crystal & symmetry & method & remark & E$_{form}$ [eV atom⁻¹] \\
\hline
Zn5SeTe4 & R-3m & r2SCAN meta-GGA & - & -0.27 \\
Rb$_2$SnMg$_2$Te$_4$ & C2/m & GGA-PBEsol & - & -0.82 \\
SrAg$_4$P$_2$ & R-3m & SCAN & doubtful: it includes the strain energy of another functional's geometry & -0.33 \\
TiNbRu$_3$Ag & Amm2 & optB88-vdW & - & -0.17 \\
MgZn5TeSSe4 & Cm & GGA-PBEsol & - & -0.69 \\
V3ZnCu & I4mm & HSE06 hybrid DFT & doubtful: it includes the strain energy of another functional's geometry & 0.01 \\
Al$_3$NiPt$_4$ & I4/mmm & PET-OMat-S (machine-learned potential) & - & -0.84 \\
ZrTi2SSe5 & P3m1 & TM & doubtful: it includes the strain energy of another functional's geometry & -1.27 \\
Li$_3$PS$_3$ & R3m & GGA-PBEsol & - & -0.94 \\
Zr$_3$Ta$_6$BC$_2$ & C2/m & GGA-PBEsol & - & -0.36 \\
SiSe$_2$F$_5$ & C2/m & r2SCAN meta-GGA & doubtful: it includes the strain energy of another functional's geometry & -2.33 \\
Co$_4$AsP$_3$SeS$_3$ & R3 & HSE06 hybrid DFT & - & -0.52 \\
Cs$_2$AuBr & P4/mmm & BEEF-vdW & - & -1.23 \\
MgPt$_2$In & Fm-3m & GGA-PBEsol & - & -0.64 \\
Pb$_4$SnS$_4$Se & R3m & DFT-LDA & - & -0.58 \\
Cs$_3$TaS$_2$Se$_2$ & Fmm2 & GGA-PBEsol & - & -1.22 \\
TiMnSb & P4/nmm & LAK & - & 0.01 \\
BaSrCdSb2 & Cmc21 & HSE06 hybrid DFT & - & -1.04 \\
PdNiO$_2$ & R-3m & RPA@r2SCAN & - & -0.73 \\
KLaIn$_2$I$_6$ & R3 & r2SCAN+D3(BJ) & doubtful: it includes the strain energy of another functional's geometry & -1.43 \\
SnC$_2$N$_2$O$_2$ & P-1 & rev-vdW-DF2 & doubtful: it includes the strain energy of another functional's geometry & -0.55 \\
Pt$_2$RhZn & Pmm2 & rSCAN & doubtful: it includes the strain energy of another functional's geometry & -0.23 \\
NbTa$_3$CN$_3$ & P3m1 & PET-OMat-S (machine-learned potential) & - & -0.99 \\
ordered Ge$_{0.375}$Si$_{0.625}$ & R3m & r2SCAN meta-GGA & - & 0.01 \\